Task: estimate the r²SCAN+rVV10 result for a surface Hf atom (bonded to 6 O, and to O of the adsorbate; 3.2 Å below the adsorbate-free surface's top heavy atom) beside reacted HCOOH (split into CHO2 (on Hf) and H (on O)) on a-HfO2 with OH coverage of 6.7 nm⁻² (coverage 0.84 per nm²) (remark: one small patch, and a learned potential made the glass; other products may be lower).
Answer: shortest Hf-O bond distance 2.02 Å, largest bonded Hf–O distance 2.28 Å and surface–adsorbate Hf–O bond length 2.23 Å